DFT results

Crystal  Symmetry  Theory  Remark  Excess enthalpy over a mechanical mixture of C2/m Pb4S3Se and C2/m Sn4S3Se [meV per atom]
monoclinic Sn2Pb2S3Se  Cm  DFT (LDA)  doubtful: it includes the strain energy of another functional's geometry  3.136